First-principles data

With r2SCAN+rVV10, we obtain for the reaction Si-O + H2S → Si-SH + H-O of one molecule with one Si-O bond in borophosphosilicate glass (Si28B6P4O75, B:P:Si = 3:2:14) (at one 1.6 Å bond picked for a low product, with the attacked Si bonded to 4 O, and the leaving O to 1 B and 1 Si at an angle of 140° to the bond, in the product) (remark: the glass is a bond-switching model) a net Bader charge of the silicon atom under attack of 3.14 e, a leaving O Bader charge of -1.50 e, an AIM charge on the sulfur atom from the reactant molecule of -0.65 e and a Bader charge of the transferred hydrogen of 0.68 e.

Calculations on the reaction Si-O + H2 → Si-H + H-O of one molecule with one Si-O bond in low-density SiO2 glass (pre-reaction complex, site: 1.64 Å Si–O bond selected for low product energy, Si coordinated by 4 O, leaving O by 2 Si, angle to the bond 134°) with r2SCAN+rVV10 (remark: the glass is a bond-switching model) yield a net Bader charge of the silicon atom under attack of 3.27 e, a leaving O Bader charge of -1.63 e, a Bader effective charge of the attacking H atom from the molecule of -0.01 e and a Bader charge of the transferred hydrogen of 0.01 e.

Calculations on the reaction Si-CH3 + H2S → Si-SH + CH4 of one molecule with one Si-CH3 bond in organosilicate glass (SiCOH) with one methyl group to three Si (modelled as Si30C10O55H30) (at one 1.84 Å bond picked for a low transition state, with the attacked Si bonded to 3 O and 1 C, and the leaving C to 3 H and 1 Si at angles of 109°, 111° and 112° to the bond, at the transition state) with r2SCAN+rVV10 (remark: the glass is a bond-switching model) yield a net Bader charge of the silicon atom under attack of 3.14 e, a leaving C Bader charge of -0.60 e, an AIM charge on the sulfur atom from the reactant molecule of -0.48 e and a Bader charge of the transferred hydrogen of 0.17 e.

Calculations on the reaction Si-H + H2S → Si-SH + H2 of one molecule with one Si-H bond in hydrogenated amorphous silicon carbide (SiC:H) with 42% H (modelled as Si40C44H60) (at one 1.49 Å bond picked as typical, with the attacked Si bonded to 2 H and 2 C, and the leaving H to 1 Si, in the product) with r2SCAN+rVV10 (remark: the glass is a bond-switching model) yield a net Bader charge of the silicon atom under attack of 2.70 e and an AIM charge on the sulfur atom from the reactant molecule of -0.66 e.